First-principles data

Formula	Symmetry	System	Theory	Remark	Result
monoclinic HfO2	P21/c	Y on Hf's site next to Zr on Hf's site, charge -1, atom: O with 1 Zr at 1.99 Å, 1 Hf at 2.08 Å and 1 Y at 2.17 Å, 2.0 Å from the defect	r2SCAN meta-GGA	-	ground-state partial charge on oxygen from Bader analysis -1.31 e; defect-induced change in the Bader charge on oxygen -0.02 e
hydroxylated α-Al2O3(0001) surface with 15.3 bridging OH groups per nm²	-	surface O atom (bonded to 2 Al, and to W of the adsorbate; 0.1 Å above the adsorbate-free surface's top heavy atom) beside the adsorbed product of the step O-H* + O-WCl4* → (O)2WCl3* + HCl (earlier: WCl5 binds at O-H and loses Cl as HCl), coverage 0.73 per nm²	r²SCAN on r²SCAN+rVV10 geometries	the product may have lower forms	initial-state Bader charge of O (no core hole) -1.23 e
silanol-terminated SiO2 (α-cristobalite, (101) face) with 4.9 single ≡Si–OH sites per nm²	-	O atom (in CH3O3Zn; bonded to C, O and Zn) of the adsorbed product of the step O-ZnMe* + O3 → O-Zn(OOOMe)* (earlier: ZnMe2 binds at O-H and loses Me as CH4), coverage 0.61 per nm²	r²SCAN on r²SCAN+rVV10 geometries	the product may have lower forms; less sure, as electrons probably drifted into a level that the hole pulls down	final-state Bader charge of O, including the core-hole charge -0.38 e; number of electrons gained by the adsorbate on core-hole formation from Bader analysis, which overestimates the charge transfer 0.15
hydroxylated hexagonal La2O3(0001), with 10.0 OH per nm²	-	surface O atom (bonded to O and 3 La; 2.7 Å below the adsorbate-free surface's top heavy atom) beside reacted ClF3 (split into ClF2 (on La) and F (on La)), coverage 0.83 per nm²	r²SCAN on r²SCAN+rVV10 geometries	one of several forms of this termination; the surface is metastable, as it has a lower form; other products may be lower; a little less sure, as it converged slowly	final-state Bader charge of O, including the core-hole charge -0.43 e
HfZrO4	Pc	W on Hf's site next to Y on Hf's site, polar orthorhombic phase, Hf and Zr in alternate (001) planes, charge +1	r2SCAN meta-GGA	-	q_Bader(O) for one atom 0.9 Å from the defect center -1.12 e; q_Bader(O) for one atom 2.1 Å from the defect center -1.32 e; q_Bader(O) for one atom 2.4 Å from the defect center -1.33 e; average Bader charge of 2 O atoms 2.5 Å from the defect center -1.24 e; q_Bader(O) for one atom 2.6 Å from the defect center -1.29 e; q_Bader(O) for one atom 3.0 Å from the defect center -1.36 e